Simulation summary

Within r2SCAN+rVV10 on rescaled rev-vdW-DF2 geometries, the Al_Ti antisite 1.3 Å below the Al-terminated Al3Ti(110) surface (remark: the same calculation in rev-vdW-DF2 missed its lab check on pure metals) is found to have an Al_Ti defect formation energy with chemical potentials from solid Al and solid Ti of 1.86 eV and an E_segr from a like site at 4.0 Å depth to this site (negative if exothermic) of 0.02 eV.
substitutional Sn at a top-layer Co site of the Co/Si-terminated CoSi2(110) surface (Sn moves off-site on relaxation) was studied in r2SCAN+rVV10 on rescaled rev-vdW-DF2 geometries (remark: the same calculation in rev-vdW-DF2 missed its lab check on pure metals), where its substitution energy (Sn taken from solid α-Sn, Co returned to ferromagnetic solid Co) equals 0.35 eV and its E_segr from a like site at 3.8 Å depth to this site (negative if exothermic) equals -3.53 eV.
Within BEEF-vdW on rescaled rev-vdW-DF2 geometries, Ga in place of one Si atom 4.5 Å below the Si-terminated hexagonal MoSi2(10-11) surface (remark: the same calculation in rev-vdW-DF2 missed its lab check on pure metals) is found to have a substitution energy of Ga for Si (Ga referenced to gas-phase GaH3 minus 3/2 H2, Si to solid Si) of -0.76 eV.
Within BEEF-vdW on rescaled rev-vdW-DF2 geometries, Ni_Si in RhSi(011) (MnP type, Si termination, depth 1.4 Å) (indexed with b < a < c) (remark: the same calculation in rev-vdW-DF2 missed its lab check on pure metals) is found to have a substitutional formation energy referenced to ferromagnetic solid Ni and to solid Si of 2.34 eV and an E_segr from a like site at 4.2 Å depth to this site (negative if exothermic) of -0.17 eV.
substitutional Ga at the Cu site 1.0 Å below the Al-terminated θ-CuAl2(001) surface was studied in r2SCAN+rVV10 on rescaled rev-vdW-DF2 geometries (remark: the same calculation in rev-vdW-DF2 missed its lab check on pure metals), where its substitution energy of Ga for Cu (Ga referenced to gas-phase GaH3 minus 3/2 H2, Cu to solid Cu) equals -0.99 eV and its E_segr from a like site at 3.5 Å depth to this site (negative if exothermic) equals -0.36 eV.
Within RPBE on rescaled rev-vdW-DF2 geometries, Cl substituting for one Si atom in the top layer of the Ni/Si-terminated NiSi(010) surface (chlorine atom shifts off its nominal site on relaxing, crystal axes b < a < c) (remark: the same calculation in rev-vdW-DF2 missed its lab check on pure metals) is found to have an energy to replace one silicon atom with chlorine, referred to gaseous HCl less half a molecule of H2 and to solid silicon of -0.33 eV and an E_segr from a like site at 5.0 Å depth to this site (negative if exothermic) of -3.90 eV.
Cu in place of one Ni atom 3.4 Å below the ferromagnetic Ni(100) surface was studied in BEEF-vdW on rescaled rev-vdW-DF2 geometries (remark: the same calculation in rev-vdW-DF2 missed its lab check on pure metals), where its Cu-on-Ni substitutional formation energy E_form with chemical potentials from the elemental solids (Ni ferromagnetic) equals 0.17 eV and its E_segr from a like site at 5.2 Å depth to this site (negative if exothermic) equals 0.03 eV.
Within BEEF-vdW on rescaled rev-vdW-DF2 geometries, one silicon atom incorporated on the ruthenium sublattice of RuAl at 4.2 Å below the Al/Ru-terminated (110) face (remark: the same calculation in rev-vdW-DF2 missed its lab check on pure metals) is found to have a Si_Ru defect formation energy with chemical potentials from solid Si and solid Ru of 0.80 eV.
Within r2SCAN+rVV10 on rescaled rev-vdW-DF2 geometries, niobium incorporated at one Si lattice site 1.4 Å beneath the NiSi2(111) surface (Si-terminated) (remark: the same calculation in rev-vdW-DF2 missed its lab check on pure metals) is found to have a Nb_Si defect formation energy with chemical potentials from solid Nb and solid Si of 1.15 eV and an E_segr from a like site at 4.6 Å depth to this site (negative if exothermic) of 0.28 eV.
N in place of one W atom 4.6 Å below the W(100) surface (N relaxes off the site) was studied in rev-vdW-DF2 (remark: this method missed its lab check on pure metals), where its substitution energy of N for W (N referenced to gas-phase NH3 minus 3/2 H2, W to solid W) equals 2.78 eV.
Within BEEF-vdW on rescaled rev-vdW-DF2 geometries, the W_Rh substitutional defect in the outermost plane of the stepped Rh(211) facet (remark: the same calculation in rev-vdW-DF2 missed its lab check on pure metals) is found to have a W_Rh defect formation energy with chemical potentials from solid W and solid Rh of 0.14 eV and an E_segr from a like site at 4.5 Å depth to this site (negative if exothermic) of 1.00 eV.
Within PBEsol on r2SCAN geometries, Rh on Ti's site in amorphous Ru50Ti50 (mean over sites) (remark: not checked against measurements; a learned potential made the glass; only 1 site gave a value) is found to have a substitutional formation energy referenced to bulk Rh and bulk Ti of 0.36 eV.
Si/Ti-terminated C54-TiSi2(131) with one Si atom 0.5 Å below the surface replaced by F (lattice constants ordered a < b < c) was studied in r2SCAN+rVV10 on rescaled rev-vdW-DF2 geometries (remark: the same calculation in rev-vdW-DF2 missed its lab check on pure metals; metastable, as the impurity lies over 1 eV lower away from the site), where its energy to replace one silicon atom with fluorine, referred to gaseous HF less half a molecule of H2 and to solid silicon equals 0.56 eV and its E_segr from a like site at 4.6 Å depth to this site (negative if exothermic) equals -1.28 eV.
Within RPBE on r2SCAN geometries, Mo on Zr's site in amorphous Cu50Zr50 (mean over sites) (remark: not checked against measurements; a learned potential made the glass; only 1 site gave a value) is found to have a substitutional formation energy referenced to bulk Mo and bulk Zr of 1.00 eV.
Within BEEF-vdW on rescaled rev-vdW-DF2 geometries, Si substituting for one Ru atom 2.3 Å beneath the stepped Ru(10-15) surface (remark: the same calculation in rev-vdW-DF2 missed its lab check on pure metals) is found to have a Si_Ru defect formation energy with chemical potentials from solid Si and solid Ru of -0.94 eV and an E_segr from a like site at 3.9 Å depth to this site (negative if exothermic) of -0.48 eV.
Within r2SCAN+rVV10 on rescaled rev-vdW-DF2 geometries, Mg in place of one Al atom in the top plane of the Al/Co-terminated CoAl(110) surface (remark: the same calculation in rev-vdW-DF2 missed its lab check on pure metals; the slab may have a lower magnetic state) is found to have a Mg_Al defect formation energy with chemical potentials from solid Mg and solid Al of 1.09 eV and an E_segr from a like site at 4.1 Å depth to this site (negative if exothermic) of -0.55 eV.